DFT results

We ran TASK on a (110) film of RaTe (about 13 Å thick, with Ba for the outermost Ra) and found that its calculated band-gap energy is 2.61 eV. When Mo2W6Cr (space group Immm) is calculated with DFT (r2SCAN), the calculated band-gap energy is 0.00 eV. When the (100) facet of Rb2SrSn2Se4 (space group C2/m, #12) (7.9-Å-thick slab) is calculated with HSE12s, the calculated band-gap energy is 2.03 eV. We ran hybrid DFT (HSE06) on the (010) surface of NaBH3 (space group P-1) (12.7 Å film) and found that its calculated band-gap energy is 4.88 eV. We ran DFT (PBEsol) on the (100) facet of AgSbS2 (space group Pnma, #62) (12.4-Å-thick slab) and found that its calculated band-gap energy is 0.62 eV. In the lab, bulk AgSbS2 (phase not stated) shows a band gap of 1.72 eV. We ran HISS on a (110)-oriented slab of MgScRhPd (thickness ≈ 11 Å) and found that its calculated band-gap energy is 0.00 eV. When ScAgTe2 (space group P-3m1, #164) is calculated with PBE0, the calculated band-gap energy is 1.51 eV. We ran DFT (LDA) on HgIn2PbBr4 (space group C2/m) (remark: doubtful: it relaxed to a cell whose proportions differ from the given one's by over 8%) and found that its calculated band-gap energy is 0.80 eV. We ran hybrid DFT (HSE06) on Ti4Al3 (space group P63/m, #176) and found that its calculated band-gap energy is 0.00 eV. We ran HSEsol on the (001) surface of Pb2CdS3 (space group Immm) (12.1 Å film) and found that its calculated band-gap energy is 1.78 eV. We ran r²SCAN+D3(BJ) on the (010) surface of Ti2Mo3Si3 (space group Ibam) (9.7 Å film) and found that its calculated band-gap energy is 0.00 eV. We ran hybrid DFT (HSE06) on the (110) surface of Zr3CAs (space group Cmcm) (13.3 Å film) and found that its calculated band-gap energy is 0.00 eV. When the (100) facet of WTiSiGe3 (space group C2, #5) (4.2-Å-thick slab) is calculated with hybrid DFT (HSE06), the calculated band-gap energy is 0.00 eV. When the (010) facet of LiCNS (space group Pnma, #62) (5.4-Å-thick slab) is calculated with N12-SX (remark: doubtful: the cells may differ in a second way, such as a distortion that only some of them made, so their differences needn't come from the stated change), the calculated band-gap energy is 5.11 eV. When the (11-20) facet of CaCuSb (space group P63/mmc, #194) (6.6-Å-thick slab) is calculated with hybrid DFT (HSE06), the calculated band-gap energy is 1.08 eV. When La6Co2Ni (space group P-31m, #162) is calculated with r²SCAN-L, the calculated band-gap energy is 0.00 eV. We ran r²SCAN0 on KBiSSe (space group Cm) and found that its calculated band-gap energy is 2.79 eV. When the (0001) facet of Pt8Ag (space group P-31m, #162) (20.4-Å-thick slab) is calculated with DFT (PBEsol), the calculated band-gap energy is 0.00 eV. We ran r²SCANh on Zn2Hg2SSeTe2 (space group Pmm2, #25) and found that its calculated band-gap energy is 0.65 eV. When the (10-11) surface of Y2Pt6P (space group R-3m) (14.0 Å film) is calculated with HISS, the calculated band-gap energy is 0.00 eV. We ran DFT (r2SCAN) on VMo2RuCN (space group Imm2, #44) and found that its calculated band-gap energy is 0.00 eV. When CrTeBr (space group P-1, #2) is calculated with HISS, the calculated band-gap energy is 0.97 eV. We ran MGGAC on B6P5N (space group P-62m, #189) and found that its calculated band-gap energy is 1.01 eV. We ran mTASK on the (101) surface of Ru2CoAl3 (space group P4/mmm) (13.9 Å film) and found that its calculated band-gap energy is 0.00 eV. We ran rVV10 on Zr2TiPdTe8 (space group Pm, #6) and found that its calculated band-gap energy is 0.00 eV. When Fe2AlSi (space group P4/mmm, #123) is calculated with r²SCAN+SOC, the calculated band-gap energy is 0.00 eV. When the (10-10) facet of Ti3Cu4Ge2 (space group P-62m, #189) (15.9-Å-thick slab) is calculated with hybrid DFT (HSE06), the calculated band-gap energy is 0.00 eV. When YScCS (space group R3m, #160) is calculated with WC, the calculated band-gap energy is 0.00 eV. We ran hybrid DFT (HSE06) on Ba3O2 (space group I41md, #109) (remark: doubtful: the gap is so narrow that the bands may be crossed or inverted) and found that its calculated band-gap energy is 0.06 eV. When AuAg8 (space group I4/mmm, #139) is calculated with hybrid DFT (HSE06), the calculated band-gap energy is 0.00 eV. When the (100) facet of ScInN2 (space group Pmma, #51) (11.3-Å-thick slab) is calculated with hybrid DFT (HSE06), the calculated band-gap energy is 0.69 eV. When Cu4MoW3O14 (space group P1, #1) is calculated with hybrid DFT (HSE06), the calculated band-gap energy is 1.34 eV.